Computed values

Task: estimate the r²SCAN+D4 result for LiZr3Te6 (P-3m1).
Answer: formation enthalpy -1.09 eV atom⁻¹

Q: What does DFT-HSE06 give for Zn2FeSbO6 (R3, rhombohedral)?
A: The magnetic moment per atom is 0.00 μB/atom.

Task: estimate the DFT-r2SCAN result for Nd6OsO12 (R-3, rhombohedral) (remark: 4f moments left out; the magnetic order is undecided).
Answer: site magnetic moment (max.) 0.91 μ_B, μ0M 0.08 T and FM stabilisation energy against the most favourable competing order 1 meV per magnetic atom

Task: estimate the DFT-r2SCAN result for Sc4SeS2(10-17) (R-3m, rhombohedral).
Answer: r2SCAN molecular adsorption energy of H2 -0.17 eV

Task: estimate the GW (G0W0 from HSE06) result for Ag2MgGeSe4 (I-4, tetragonal) (start: HSE06).
Answer: computed Eg 1.98 eV

Task: estimate the DFT-r2SCAN result for InNbO4 (P2/c).
Answer: formation enthalpy -2.51 eV atom⁻¹

Q: What does DFT-HSE06 give for 2H-MoSe2?
A: The computed Eg is 1.39 eV.
In the lab, it shows a band gap of 1.09 eV (indirect, bulk).

Q: What does DFT-r2SCAN give for LaNi3Cu2 (P6/mmm, hexagonal)?
A: The mean atomic volume is 14.4 Å^3/atom.